Computed values

compound & symmetry & theory & surface energy γ [J/m2] \\
\hline
Os2GeSi2(021) slab & Pbcn & DFT (PBEsol) & 2.1 \\